Task: estimate the PET-MAD-S 1.6+D3(BJ) (machine-learned potential) result for Sc3InAlN5 (space group I4mm) (+1% biaxial strain in the (110) plane).
Answer: energy relative to the unstrained cell 2.733 meV/atom and mean in-plane stress, positive in tension 3.900 GPa

Task: estimate the GGA-PBE result for cuprite (Cu2O) (+4.5% biaxial strain in the (001) plane).
Answer: energy relative to the unstrained cell 8.121 meV/atom and mean in-plane stress, positive in tension 2.219 GPa

Q: What does GGA-PBEsol give for Ge3Sb2S3Te3 (space group Cm) (-0.75% biaxial strain in the (100) plane)?
A: The energy relative to the unstrained cell is 0.875 meV/atom and the mean in-plane stress, positive in tension is -0.621 GPa.

Task: estimate the SevenNet-l3i5 (machine-learned potential) result for monoclinic Ti4Nb2C3N3 (space group Pm) (+0.8% biaxial strain in the (001) plane).
Answer: energy relative to the unstrained cell 1.937 meV/atom and mean in-plane stress, positive in tension 3.711 GPa

Q: What does rigid-ion Morse (force field) give for α-quartz GeO2 (space group P3121) (-1.2% biaxial strain in the (0001) plane)?
A: The energy relative to the unstrained cell is 0.598 meV/atom and the mean in-plane stress, positive in tension is -0.493 GPa.

Q: What does PET-OMAD-S (machine-learned potential) give for orthorhombic zirconium titanium niobium nitride (ZrTiNbN3) (space group Imm2) (-0.75% uniaxial strain along [100])?
A: The energy relative to the unstrained cell is 0.530 meV/atom and the uniaxial stress, positive in tension is -2.234 GPa.

Task: estimate the CHGNet 0.3.0 (machine-learned potential) result for orthorhombic PdNiGeSi (space group Pmn21) (-0.8% biaxial strain in the (001) plane).
Answer: energy relative to the unstrained cell 0.337 meV/atom and mean in-plane stress, positive in tension -0.386 GPa

Q: What does GGA-PBEsol give for rhombohedral ordered Ge0.25Si0.75 (space group R3m) (+3% biaxial strain in the (0001) plane)?
A: The energy relative to the unstrained cell is 22.30 meV/atom and the mean in-plane stress, positive in tension is 5.373 GPa.

Q: What does Stillinger-Weber (force field) give for wurtzite CdS (+0.75% biaxial strain in the (0001) plane)?
A: The energy relative to the unstrained cell is 1.196 meV/atom and the mean in-plane stress, positive in tension is 1.016 GPa.

Task: estimate the PET-MAD-S 1.6 (machine-learned potential) result for cubic CaSO4 (space group F-43m) (+2% uniaxial strain along [111]).
Answer: energy relative to the unstrained cell 0.832 meV/atom and uniaxial stress, positive in tension 0.490 GPa

Task: estimate the PET-MAD-S 1.6 (machine-learned potential) result for tetragonal Ge2Si (space group I-4m2) (-1% biaxial strain in the (110) plane).
Answer: energy relative to the unstrained cell 1.612 meV/atom and mean in-plane stress, positive in tension -1.218 GPa

Q: What does SevenNet-0 (machine-learned potential) give for orthorhombic Pb2SbVO6 (space group Pmm2) (-0.5% uniaxial strain along [010])?
A: The energy relative to the unstrained cell is 0.188 meV/atom and the uniaxial stress, positive in tension is -0.828 GPa.